Simulation summary

Crystal & Space group & System & Functional & Remark & Result \\
\hline
La1 Ni4 Sc1 & F$\bar{4}$3m & neutral point defect V$_\text{La}$, simulation box of 24 atoms & LDA & - & D(E) averaged from about 0.4 eV below to about 0.4 eV above E$_F$ 0.849 states/eV per atom \\
Au4 Ge1 Sb3 & Pm$\bar{3}$m & neutral point defect Ge$_\text{Au}$ (next to 6 Sb), 32-atom cell, μ$_i$ = μ$_i$(pure element) & AM05 & doubtful: it includes the strain energy of another functional's geometry & formation enthalpy 0.17 eV \\
Ca6 O8 Ti1 & Fm$\bar{3}$m & point defect N$_\text{O}$ (5-fold site), doped with 12.5% nitrogen & HSE06 & doubtful: two programs disagree under PBEsol & largest local spin magnetic moment μ$_{spin}$ 0.514 μB \\
K1 O3 Ru1 & R$\bar{3}$m & - & HSE06 & - & D(E) averaged from about 0.2 eV below to about 0.2 eV above E$_F$ 0.392 states/eV per atom \\